Calculated properties

Within PET-OMAD-S+D3(BJ) (machine-learned potential), ordered Cd₀.₃₇₅Zn₀.₆₂₅Te (R3m) (remark: without LO-TO splitting) is found to have a highest-frequency Γ mode without LO–TO splitting of 205 cm-1.
WMo₂CrC₄ (Imm2) (Imm2 order with 44% unlike pairs) was studied in optB88-vdW (remark: doubtful: it includes the strain energy of another functional's geometry), where its total energy with respect to the Amm2-ordered phase equals 0.045 meV per atom.
Within DFT-r2SCAN, NpC₆ (P4/mmm) (remark: not the ground state) is found to have an average DOS within approximately ±0.4 eV of the Fermi level of 0.364 states/eV per atom and a largest atomic spin magnetic moment of 3.766 Bohr magnetons.
CBrN (Pmmn) (at 1.5 GPa) was studied in rVV10, where its frequency of the lowest Γ-point optical mode (negative values denote imaginary frequencies) equals 69.64 cm-1.
Zr2TiSn2Se10 (P3m1) was studied in DFT-HSE06, where its calculated band-gap energy equals 0.86 eV.
Within DFT (LDA), Y₃Pt₂Au₃ (P6̄2m) is found to have a mean atomic volume of 20.1 A^3/atom.
Within DFT-r2SCAN, Mo₂WCo₃AlGe₂ (Pm) is found to have a mean atomic volume of 13.2 A^3/atom.
Within SevenNet-l3i5 (machine-learned potential), Nb₅Ta₄Co (P4/mmm) is found to have a frequency of the lowest Γ-point optical mode (negative values denote imaginary frequencies) of 20.62 cm-1.
Ag₃TiF₇ (R3m) was studied in DFT (LDA), where its calculated Eg (direct) equals 1.394 eV.
Within DFT-HSE06, Mg5ZnSSe5 (R3) is found to have a calculated Eg (direct) of 3.507 eV.
Within MACE-MPA-0 (machine-learned potential), OsInO₄ (P2₁/c) (remark: without LO-TO splitting) is found to have a highest-frequency Γ mode without LO–TO splitting of 628 cm-1.
Within PET-OMat-S (machine-learned potential), Gd₃Fe₃AlGa₂ (Amm2) is found to have a bulk elastic modulus of 75 GPa.
anti-La2O3-type Mg₃N₂ (-3% biaxial strain in the (11-20) plane) was studied in optB88-vdW, where its calculated band-gap energy equals 1.82 eV. In the lab, unstrained Mg3N2 (anti-bixbyite, Ia-3) shows a band gap of 2.8 eV.
Zr₂FeIr₂CoAl₂ (P4̄m2) (+1% uniaxial strain along [001]) was studied in DFT-r2SCAN, where its net magnetization equals 0.12 μ_B/atom.
Y₂NiZn (P4/mmm) was studied in HISS, where its mean atomic volume equals 21.0 A^3/atom.
Fe2CoPd (Cmmm) (+1.5% biaxial strain in the (001) plane, other dimensions held) was studied in DFT-r2SCAN, where its net magnetization equals 2.00 μ_B/atom.